crystal, symmetry, system, method, density of electronic states g(E) within roughly 0.2 eV on either side of the Fermi level [states/eV per atom]
MgLaPd2Ge2, P-3m1, "(10-10) surface, 3.7 Å film", r²SCAN+SOC, 0.572